Ta2WSeS5 in No. 8 | r²SCAN+rVV10 | width of the hyperbolic region 0.48 eV | average interband ε₂ between 800 and 2500 nm 3.4
yttrium cobalt boride (Y3Co5B2) in No. 127 | r2SCAN meta-GGA | largest sphere-integrated spin magnetic moment 1.00 Bohr magnetons | splitting between spin-up and spin-down bands averaged over the top 1 eV of filled states 0.020 eV | splitting between spin-up and spin-down bands averaged over the bottom 1 eV of empty states 0.039 eV